We ran HSE06 hybrid DFT on Ca3Ta4Nb2O12 (Pmm2) and found that its calculated smallest direct band-gap energy E_g,dir is 2.17 eV. We ran r²SCANh on the bismuth titanium oxide Bi10Ti12O39 (P1) and found that its calculated smallest direct band-gap energy E_g,dir is 2.54 eV and its volumetric mass density is 6.69 g/cc. We ran HSE06 hybrid DFT on GeB2As4O11 (C2) and found that its calculated smallest direct band-gap energy E_g,dir is 5.45 eV, its calculated E_g^SOC is 5.32 eV, its volumetric mass density is 3.33 g/cc and its E_compound − E_competing phases is 25 meV atom⁻¹. We ran HSEsol on thortveitite-type indium germanate and found that its calculated smallest direct band-gap energy E_g,dir is 4.00 eV and its volumetric mass density is 5.80 g/cc. Measurements on it find a band gap of 4.43 eV. We ran HSE06 hybrid DFT on the barium tantalum vanadium oxide BaTaVO6 (Pmc21) and found that its calculated smallest direct band-gap energy E_g,dir is 3.25 eV and its calculated E_g^SOC is 2.72 eV. When Al2CuAsSe2 (I-4m2) is calculated with HSE06 hybrid DFT, the calculated smallest direct band-gap energy E_g,dir is 1.83 eV, the volumetric mass density is 4.36 g/cc and the E_compound − E_competing phases is 15 meV atom⁻¹. We ran HSE06 hybrid DFT on the sodium lithium palladium hydride NaLiPdH6 (F-43m) and found that its calculated smallest direct band-gap energy E_g,dir is 4.71 eV. We ran r2SCAN meta-GGA on NF3 (R3m) and found that its calculated smallest direct band-gap energy E_g,dir is 7.58 eV. When the cesium palladium platinum selenide Cs2Pd3PtSe6 (R-3m) is calculated with HSE06 hybrid DFT, the calculated smallest direct band-gap energy E_g,dir is 2.00 eV. When Hg3V2O6 (P-1) is calculated with r2SCAN meta-GGA, the calculated smallest direct band-gap energy E_g,dir is 1.42 eV. We ran HSE06 hybrid DFT on SnHfRb2Cs6O8 (Pc) and found that its calculated smallest direct band-gap energy E_g,dir is 4.08 eV and its calculated E_g^SOC is 3.99 eV. We ran r2SCAN meta-GGA on Zn2GaSbSe2 (Imm2) and found that its calculated smallest direct band-gap energy E_g,dir is 1.11 eV. When BiMg2VO6 (Pnma) is calculated with r²SCAN+rVV10, the calculated smallest direct band-gap energy E_g,dir is 3.67 eV. We ran HSE06 hybrid DFT on the magnesium beryllium selenide MgBeSe2 (I-42d) and found that its calculated smallest direct band-gap energy E_g,dir is 3.62 eV and its calculated E_g^SOC is 3.49 eV. We ran HSE06 hybrid DFT on the copper cadmium aluminum telluride CuCd2AlTe4 (I-42m) and found that its calculated smallest direct band-gap energy E_g,dir is 1.84 eV. We ran r2SCAN meta-GGA on scandium tantalate (ScTaO4) (I41md) and found that its calculated smallest direct band-gap energy E_g,dir is 4.02 eV.